crystal	symmetry	system	method	mean transverse strain ε_trans [%]
CuAu-I-type PdMn	-	+1% strain applied along the [001] axis	r²SCAN	-0.435
AgCuMgSnTe4	I-4	+1% uniaxial strain along [001]	r²SCAN	-0.383
Ni5Co	P4/mmm	-0.8% strain applied along the [110] axis	r²SCAN	0.308
Sb4Se3	R-3m	+2% strain applied along the [1-100] axis	r²SCAN+D3(BJ)	-0.851
GdKTe2	R-3m	+1.6% strain applied along the [0001] axis	PBEsol	-0.406
Cs3PS3	R3m	-0.75% uniaxial strain along [1-100]	r²SCAN	0.168
Ag4NaCl5	I4/mmm	-0.75% strain applied along the [001] axis	HSE06	0.283
Sb2Se2Te	R3m	-2% strain applied along the [0001] axis	r²SCAN+D3(BJ)	0.400